Calculated properties

compound, symmetry, system, theory, remark, result, experiment
NbPd14Ag, P4/mmm, "Pt substituting for Pd (site 1 of 5), 1 in 28", MS1, doubtful: it includes the strain energy of another functional's geometry, substitution energy -0.09 eV, -
CdFe2O4, I41/amd, "V_{O}^{0}, 28-atom cell", CAM-B3LYP, doubtful: the result may have an error that comes from the set-up or the analysis, theoretical widest gap near the Fermi level 3.730 eV; theoretical gap between filled and empty levels 3.730 eV, CdFe2O4 (Fd-3m): band gap = 2.3 eV (n-type)
MoOBr4, I4, "N_{O}, 1 in 5", hybrid DFT (HSE06), -, theoretical widest gap near the Fermi level 1.163 eV; theoretical gap between filled and empty levels 0.000 eV, -
ZrMn6AlSn5, P-6m2, "neutral Zr-on-Sn antisite (site 1 of 4), 39-atom cell, from the pure elements", PET-OMat-S (machine-learned potential), -, formation energy -0.41 eV, -
TiMo6Al, C2/m, "V_{Mo}^{0} (next to 1 Al, 10 Mo and 3 Ti), 24-atom cell", DFT (r2SCAN), -, mean outward shift of the defect site's first shell of neighbours -0.015 Å; largest shift of a host atom 0.076 Å, -
Y2FeGa6, Fm-3m, -, MACE-MPA-0 (machine-learned potential), -, shear modulus (Hill average) 40.05 GPa; Young's modulus (Hill average) 102.5 GPa; elastic constant C11 166.1 GPa; elastic constant C12 33.54 GPa; elastic constant C44 28.23 GPa; Poisson's ratio (Hill average) 0.280, -
ordered Mo0.5W0.5Au2, Amm2, -, mBEEF, -, theoretical band gap 0.00 eV, -
LaPd2GeSb, P4/nmm, "(110) face, 8.9 Å film", r²SCAN+SOC, doubtful: it includes the strain energy of another functional's geometry, surface energy 1.07 J/m², -
β1-Cu3Al, Fm-3m, "Ir_{Al}, 1 in 8", vdW-DF3-opt1, doubtful: it includes the strain energy of another functional's geometry, substitution energy 1.22 eV, -
SrAg3Ga2, P6/mmm, -, DFT-PBEsol, -, density of states within about 0.4 eV of the Fermi level 0.450 states/eV per atom, -
HfPtSi, Pnma, "Fe_{Si}, 1 in 8", PBEsol+SOC, "doubtful: the moment doesn't fit the electron count, so bands are partly filled on this k-mesh", "net spin moment of the cell 1.731 μB; largest spin moment on one atom 1.792 μB; largest orbital moment on one atom, in size 0.072 μB", -
TaNbN, Cm, -, LAK, -, density of states within about 0.4 eV of the Fermi level 0.358 states/eV per atom, -